First-principles data

amorphous InGaO_x (In/Ga = 1/2), O atom (bonded to 1 In and 2 Ga; 2.65 Å from the defect) at an O vacancy holding two H (charge 0; as two H on metals; the missing O was bonded to 1 In and 2 Ga; nearest metals Ga at 1.9 Å, In at 2.4 Å, In at 3.1 Å, Ga at 3.3 Å and Ga at 3.4 Å) | r²SCAN (remark: not checked against measurements; a learned potential made the glass; includes a lasting rearrangement of the glass; with the core hole its sign may differ) | ΔEB(O 1s, initial state) with respect to the pristine-film O average: 0.06 eV | initial-state O 1s core-level binding energy shift relative to the same atom in the defect-free structure: -0.06 eV
reaction [Si(OH)4] + H4SiO4 ⇌ [Si(H3SiO4)(OH)3] + H2O in aqueous solution, ligand, in any protonation state: silicate | PBE0-D3(BJ)/SMD//B3LYP-D4 with no outer waters (remark: not checked against measurements, and ωB97M-V/SMD's mean absolute error on binding constants is 8.1 log units) | log K at 25 °C: 0.6
amorphous Si3N4 with 4.3 NH2 and 4.3 NH per nm², etch step (*N)3SiF + H2O(g) → (*N)2SiF(OH) + *NH (H2O breaking the Si-N back bond), at a site where one Si atom starts bonded to F at 1.59, N at 1.73, N at 1.76, N at 1.78 Å, 1.16 nm² cell | r2SCAN+rVV10 (remark: this method missed its lab check on barriers; its edge-sharing tetrahedra may be unusually reactive; one patch of a glass that a learned potential made; one site of one small amorphous model; the surface is metastable, as it has a lower form) | intrinsic barrier from the adsorbed state: 0.98 eV | saddle-point energy relative to the separated reactants: 0.34 eV | Ea,rev: 1.98 eV
wurtzite Al0.75Sc0.25N with Mg on 8.33% of the cation sites and Si on 8.33% of the cation sites, stress-free, one quasi-random Al28Sc12Si4Mg4N48 cell, single domain | r²SCAN (remark: not checked against measurements) | piezoelectric modulus e33: 2.19 C/m² | piezoelectric modulus e31: -0.68 C/m² | piezoelectric modulus e15: -0.27 C/m² | piezoelectric stress constant e31,f of a clamped thin film: -1.80 C/m²
pristine iridium (111) substrate, C atom (in C3H9Si; bonded to 3 H and Si; one of 3 alike) of the adsorbed product of the step SiHMe3 → SiMe3* + H*, coverage 0.98 per nm² | r2SCAN ΔSCF on r2SCAN+rVV10 geometries (remark: its lab check passed, but had no case like this; the product may have lower forms) | C 1s BE (vs. EF, one-point calibration to experiment): 282.86 eV
am-InGaZnO4, O atom (neighbours Ga at 1.93 Å (which has 4 O), Zn at 1.96 Å (3 O), In at 2.13 Å (5 O), In at 2.48 Å (5 O); 2.03 Å from the defect) at an O vacancy (charge +2; the missing O was bonded to 2 In and 1 Zn; nearest metals In at 1.9 Å, In at 2.3 Å, Zn at 2.4 Å, Ga at 3.4 Å and Ga at 3.5 Å) | r²SCAN (remark: not checked against measurements; a learned potential made the glass; includes a lasting rearrangement of the glass; without the cell's charged background, about 0.2 eV higher per unit of positive charge; with the core hole its sign may differ) | ΔEB(O 1s, initial state) with respect to the pristine-film O average: 0.91 eV | initial-state O 1s core-level binding energy shift relative to the same atom in the defect-free structure: 0.74 eV
reaction cyclo[CH2CH2CH2CH2CHCH]* → cyclo[CH2CH2CH2CHCHCH]* + H* on Si-terminated TiSi(210) (axes b < c < a) | r2SCAN+rVV10//rev-vdW-DF2 (remark: the same calculation in rev-vdW-DF2 missed its lab check) | barrier height from the adsorbed reactant to the transition state: 0.71 eV | transition-state energy referenced to the vapor-phase reactant: -0.16 eV
cubic Laves phase Al2La [Fd-3m, cubic] | HSE06 (remark: not checked against measurements) | ρ₀λ figure of merit in the constant-mean-free-path approximation: 16.0 ×10⁻¹⁶ Ω m²
gaseous HfCl3(NHtBu), name: (tert-butylamido)trichlorohafnium | binary-encounter-Bethe (BEB) theory on Hartree-Fock orbitals with an ωB97M-V threshold (remark: not checked against measurements; Hartree-Fock's electronic state may differ from DFT's) | ionization rate constant Kiz for Maxwellian electrons at Te = 2 eV: 3.6e-16 m³/s | ionization rate constant Kiz for Maxwellian electrons at Te = 3 eV: 3.6e-15 m³/s | ionization rate constant Kiz for Maxwellian electrons at Te = 5 eV: 2.7e-14 m³/s | ionization rate constant Kiz for Maxwellian electrons at Te = 10 eV: 1.6e-13 m³/s
(0001)-oriented wurtzite Al0.67Sc0.33N between short-circuited nitrogen-terminated TaN(111) electrodes, 8 cation planes thick, ordered alloy with zigzag chains of the rarer cation, rock-salt TaN strained to fit the film, abrupt single-domain model | TASK on r2SCAN+rVV10 geometries (remark: the same calculation in r2SCAN+rVV10 missed its lab check; the electrode is strained by up to 5.4%; an electrode reconstructed; includes any change in the interface's bonding) | electron barrier with polarization pointing away from the electrode minus that with it pointing toward the electrode: -0.01 eV
amorphous In-Ga-Zn oxide (In:Ga:Zn = 1:1:4), O atom (bonded to 1 Ga and 3 Zn at 1.86 to 2.36 Å), defect-free, quenched sample 4 | LAK on r2SCAN geometries (remark: such values missed their lab check; a learned potential made the glass) | ¹⁷O NMR quadrupolar coupling parameter C_Q: 2.45 MHz
amorphous InGaO_x (In/Ga = 1/1), Ga atom (bonded to 4 O; to 5 O without the defect; 3.03 Å from the defect) at interstitial H (charge +1; as a hydroxyl; nearest metals In at 2.7 Å, In at 2.7 Å, In at 2.7 Å, Ga at 3.0 Å and In at 3.3 Å) | LAK on r2SCAN geometries (remark: such values missed their lab check; a learned potential made the glass) | NQCC C_Q for Ga-71: -16.8 MHz
Si2H6 adsorbed on α-cristobalite SiO2(101) with 4.9 Si-CH3 per nm², coverage 0.61 per nm², intact | r2SCAN+rVV10 | VL shift upon adsorption: 0.05 eV
pristine copper (111) substrate, C atom (bonded to H, O and 2 C) of intact adsorbed iPrOH, coverage 1.14 per nm² | PBEsol ΔSCF on r2SCAN+rVV10 geometries (remark: not checked against measurements) | core-level C 1s binding-energy shift (relative to C bonded to H, O and 2 C in gaseous iPrOH, after adding the adsorbate-free surface's work function): -1.03 eV
hydroxylated m-ZrO2(-111) with 4.5 bridging OH/nm², H2O adsorbed on a full inhibitor layer of butanethiol (bound by BuSH + OH* → C4H9S* + H2O; 3.0 per nm²), 1.33 nm² cell | r2SCAN+rVV10 (remark: this method missed its lab check on layers' densities and losses) | adsorption energy for molecular (undissociated) adsorption, negative if favorable: -0.92 eV
gas-phase DEA reaction e⁻ + CrI → Cr⁻ + I | ωB97M-V//ωB97X-D3(BJ) (remark: not checked against measurements; includes a large, rough spin-orbit shift) | thermodynamic energy threshold E_thr at 0 K: 2.08 eV